First-principles data

Task: estimate the rVV10 result for ordered Al0.5Ga0.5Se in Cm.
Answer: volume 25.8 Å^3/atom

Q: What does OFR2 give for B2LaRe2 in I4/mmm?
A: The volume is 16.9 Å^3/atom.

Task: estimate the PET-OMat-S (machine-learned potential) result for Au3Hg2In3Se8 in P-4.
Answer: volume 29.2 Å^3/atom

Task: estimate the EAM (force field) result for AlMo2Ti3 in P4/mmm (under 12 GPa) (remark: doubtful: it relaxed to a cell whose proportions differ from the given one's by over 8%).
Answer: volume 15.6 Å^3/atom

Task: estimate the r2SCAN+rVV10 result for TiCl2 in Fmm2 (-0.5% biaxial strain in the (010) plane).
Answer: volume 19.1 Å^3/atom

Task: estimate the HSE06 hybrid DFT result for Ba2HgMoO6 in Fm-3m.
Answer: volume 15.0 Å^3/atom

Task: estimate the HISS+SOC result for Ga4Pd2Sc3 in P-6.
Answer: volume 17.3 Å^3/atom

Task: estimate the HSE06 hybrid DFT result for SrScPt2Ga2 in P-3m1.
Answer: volume 20.8 Å^3/atom

Task: estimate the r2SCAN meta-GGA result for P3Sr in C2/m.
Answer: volume 22.3 Å^3/atom

Task: estimate the SevenNet-l3i5 (machine-learned potential) result for Cd7Pd3 in Im-3m.
Answer: volume 21.8 Å^3/atom

Task: estimate the EAM (force field) result for Al5PtTi4 in P4/m (+1.2% strain applied along the [001] axis) (remark: doubtful: it relaxed to a cell whose proportions differ from the given one's by over 8%).
Answer: volume 17.3 Å^3/atom

Q: What does HSE06 hybrid DFT give for Ba2InLi6 in P-3m1 (+1.5% strain applied along the [0001] axis)?
A: The volume is 29.5 Å^3/atom.

Task: estimate the r2SCAN meta-GGA result for Al6CuPtRh in P4mm.
Answer: volume 16.7 Å^3/atom

Q: What does DFT-LDA give for AgAuPt6 in P4/mmm (biaxially strained by +3% in the (001) plane)?
A: The volume is 15.4 Å^3/atom.

Task: estimate the HSE12 result for Ta8Si in I4/mmm.
Answer: volume 17.6 Å^3/atom

Task: estimate the r2SCAN meta-GGA result for GdH6NaRu in F-43m.
Answer: volume 9.7 Å^3/atom

Task: estimate the DFT (PBEsol) result for F4HNa5 in C2/m.
Answer: volume 12.6 Å^3/atom

Q: What does DFT (PBEsol) give for CuF6RbSc in P312?
A: The volume is 17.1 Å^3/atom.

Task: estimate the r2SCAN meta-GGA result for Ca2LuO8Y3 in Cm.
Answer: volume 13.9 Å^3/atom

Task: estimate the r2SCAN meta-GGA result for Hf5Ge3 in P63/mcm.
Answer: volume 18.9 Å^3/atom

Task: estimate the r2SCAN meta-GGA result for Cu2Se5W in C2/m.
Answer: volume 25.0 Å^3/atom

Q: What does r2SCAN meta-GGA give for SrCF in C2/m?
A: The volume is 17.7 Å^3/atom.

Task: estimate the DFT (PBEsol) result for CSi5 in R32.
Answer: volume 16.1 Å^3/atom

Task: estimate the rev-vdW-DF2 result for CCuN in R3m.
Answer: volume 16.4 Å^3/atom

Task: estimate the r2SCAN+D3(BJ) result for C6H12AgN2O8 in P-1 (biaxially strained by +1.2% in the (001) plane).
Answer: volume 9.1 Å^3/atom

Task: estimate the PET-OMat-S (machine-learned potential) result for As2CdSi in Amm2.
Answer: volume 25.7 Å^3/atom

Task: estimate the DFT (PBEsol) result for CrLi2NaO4 in I-42m (under 7.5 GPa).
Answer: volume 9.9 Å^3/atom

Task: estimate the EAM (force field) result for Au4MoNi3 in I4/mmm (under 6 GPa).
Answer: volume 14.3 Å^3/atom

Q: What does PET-OMat-S (machine-learned potential) give for BaMn3O4 in Cmmm?
A: The volume is 17.2 Å^3/atom.

Q: What does r2SCAN meta-GGA give for SrAuZn2Ga in I4mm?
A: The volume is 20.7 Å^3/atom.

Task: estimate the HSE06 hybrid DFT result for HfMoO8TiZr in P222 (-0.8% strain applied along the [010] axis).
Answer: volume 10.5 Å^3/atom

Task: estimate the rev-vdW-DF2 result for Cl6IP in P-421m.
Answer: volume 30.2 Å^3/atom